Calculated properties

Task: estimate the r2SCAN+U result for LiVSiO5 in P21/m.
Answer: calculated density 3.06 g/cm³

Q: What does r²SCAN give for AmRu2P2 in I4/mmm?
A: The B_0 is 96 GPa.

Task: estimate the r2SCAN+U result for Cs3NiSiO5 in P21.
Answer: net magnetic moment μ 0.00 μB per atom

Task: estimate the r2SCAN+U result for NaCoTiO4 in P21/m.
Answer: net magnetic moment μ 0.00 μB per atom